First-principles data

| Formula | Symmetry | Method | Remark | ΔE_mix vs. Fm-3m BaO and Fm-3m SrO [meV per atom] |
|---|---|---|---|---|
| Ba3SrO4 | Pm-3m | MACE-MPA-0 (machine-learned potential) | doubtful: the cell and its end members may not have kept one structure | 34.47 |